| compound | space group | system | method | ionisation energy [eV] |
|---|---|---|---|---|
| monoclinic F8MgSb2 | C2/m, #12 | 2D form, 1 ML | r²SCAN+D3(BJ) | 7.16 |